MgZnO2 (R-3m), -2.25% uniaxial strain along [0001]; DFT (PBEsol); strain energy 4.165 meV per atom; uniaxial stress σ (positive in tension) -6.080 GPa
monoclinic Si2CGe (Cm, no. 8); CHGNet 0.3.0 (machine-learned potential) (remark: doubtful: it relaxed to a cell whose proportions differ from the given one's by over 8%); average volume per atom 14.8 Å³/atom
zinc-blende TiC (F-43m); LDA (VWN); hole effective mass mh* harmonically averaged over directions 0.883 m_0
Al3Se2S, isolated sheet; DFT (PBE); E_f -0.77 eV/atom